First-principles data

γ-brass Ag5Zn8, Cd atom occupying a Zn lattice site (Cd_Zn) (12-fold site), 1 in 16 by DFT (PBEsol) (remark: doubtful: the k-mesh, or the interpolation on it, may be too coarse) → DOS near E_F (about ±0.4 eV) 0.196 states/eV per atom
B20 PtAl by DFT-LDA → DOS near E_F (about ±0.4 eV) 0.242 states/eV per atom
orthorhombic Pt2GeSi [Pmn21], (100) surface plane, 7.3 Å film by DFT-LDA → DOS near E_F (about ±0.2 eV) 0.430 states/eV per atom
HfZrS4, nanosheet by DFT (PBEsol) → CBM depth below vacuum 5.3 eV
trigonal TaSnSe4 [P-3m1], I atom occupying a Se lattice site (I_Se) (next to 3 Sn), 1 in 16 by optB88-vdW → DOS near E_F (about ±0.4 eV) 0.438 states/eV per atom
tetragonal NaH [I4/mmm], neutral vacancy on the Na sublattice (V_Na), under +1% of biaxial strain in the (001) plane, 32-atom cell, H-rich by DFT (PBEsol) (remark: doubtful: it includes the strain energy of another functional's geometry) → energy of formation 2.6 eV
orthorhombic TiNiSi2 [Pmn21], (100) surface plane, 9.5 Å film by DFT-LDA → computed energy band gap 0.0 eV
orthorhombic Hf3ZrO8 [Pmm2], neutral vacancy on the O sublattice (V_O) (site 6 of 6), 24-atom cell, from the pure elements by DFT (PBE) (remark: doubtful) → energy of formation 6.1 eV
Ca2SiCO6 [R32] by DFT (PBE) → computed energy band gap 3.8 eV
LiBC5 [Amm2], (010) surface, 7.6 Å film by PET-OMAD-S (machine-learned potential) → surface formation energy 3.6 J/m²
hexagonal MoN [P63/mmc] by rSCAN → DOS near E_F (about ±0.4 eV) 0.385 states/eV per atom
hexagonal MgYGa [P-62m], (10-10) surface plane, 18.5 Å film by DFT-LDA → average nearest-neighbor distance 2.822 Å, film thickness t from the outermost nuclear positions 17.31 Å, shortest interatomic distance 2.713 Å
rhombohedral WSiC2 [R3m] by WC (remark: doubtful: it includes the strain energy of another functional's geometry) → heat of formation 0.3 eV per atom
orthorhombic Hf2CN [Pmmn], (010) surface plane, 9.2 Å film by DFT (PBE) → computed energy band gap 0.0 eV
orthorhombic TaWO4 [Cmmm], (010) surface plane, 10.7 Å film by DFT (PBEsol) → computed energy band gap 0.0 eV
trigonal SnPtSSe3 [P3m1], As atom occupying a Se lattice site (As_Se) (site 1 of 3), 1 in 12 by r2SCAN+D3(BJ)-ATM → DOS near E_F (about ±0.4 eV) 0.202 states/eV per atom